Relaxed structures from a DFT study of the aqueous cleavage of the Si-N bond of Si(CH3)3-NHSiH3 (a cluster model of SiCN) by HF with H3PO4; 3 further explicit waters, its parts already together

They can include metastable forms and fragments. Learned potentials proposed many of the starting structures.

The reactants' complex (3 C, 1 F, 23 H, 1 N, 7 O, 1 P and 2 Si atoms, singlet), relaxed in B3LYP-D4 in a continuum of water:
38
pbc="F F F"
C 1.499 -1.869 -0.016
Si 1.158 -1.058 -1.648
C 2.516 -1.298 -2.89
C -0.528 -1.436 -2.317
N 1.114 0.762 -1.281
Si 2.641 1.688 -0.976
F -0.901 2.21 -2.692
O -0.595 1.115 0.8
P -2.059 1.306 0.472
O -2.369 2.04 -0.814
O -2.781 2.123 1.625
O -2.788 -0.102 0.387
O -0.119 -0.182 3.093
O -1.944 -1.939 2.073
O -2.224 1.269 4.059
H 2.456 -1.534 0.414
H 1.552 -2.961 -0.154
H 0.696 -1.653 0.706
H 2.348 -0.683 -3.789
H 3.506 -1.048 -2.474
H 2.541 -2.356 -3.201
H -0.718 -0.886 -3.253
H -1.307 -1.165 -1.588
H -0.613 -2.514 -2.528
H 0.573 1.242 -2.028
H 2.24 2.995 -0.42
H 3.431 0.898 -0.013
H 3.332 1.83 -2.271
H -1.533 2.129 -1.874
H 0.476 0.884 -0.437
H -0.136 0.317 2.234
H -2.578 1.812 2.563
H 0.81 -0.288 3.345
H -2.477 -0.801 1.045
H -1.238 -1.452 2.562
H -2.618 -2.149 2.737
H -1.971 1.994 4.652
H -1.394 0.76 3.899

The products' complex (3 C, 1 F, 23 H, 1 N, 7 O, 1 P and 2 Si atoms, singlet), relaxed in B3LYP-D4 in a continuum of water:
38
pbc="F F F"
C -4.102 -1.262 -0.553
Si -2.313 -0.79 -0.419
C -1.728 0.212 -1.867
C -1.216 -2.235 -0.025
N 1.852 -0.802 -1.388
Si 3.118 0.054 -2.367
F -2.212 0.213 0.911
O 1.069 0.884 0.585
P 1.304 0.47 2.022
O -0.094 -0.048 2.628
O 2.349 -0.571 2.284
O 1.679 1.736 2.911
O 2.856 -2.559 0.54
O 0.001 3.755 2.647
O -0.459 3.051 0.067
H -4.244 -1.941 -1.411
H -4.738 -0.376 -0.712
H -4.446 -1.784 0.354
H -2.399 1.065 -2.054
H -0.711 0.599 -1.703
H -1.716 -0.419 -2.771
H -1.134 -2.896 -0.904
H -0.204 -1.905 0.252
H -1.627 -2.824 0.81
H 2.238 -1.597 -0.815
H 4.137 0.487 -1.393
H 3.643 -0.92 -3.341
H 2.439 1.19 -3.018
H 1.029 2.504 2.845
H 1.44 -0.146 -0.659
H 0.01 3.607 -0.573
H -0.865 0.124 2.048
H 2.655 -1.875 1.233
H 0.11 2.245 0.179
H -0.811 3.631 3.162
H 1.076 -1.174 -1.95
H -0.261 3.603 1.701
H 2.274 -3.307 0.743
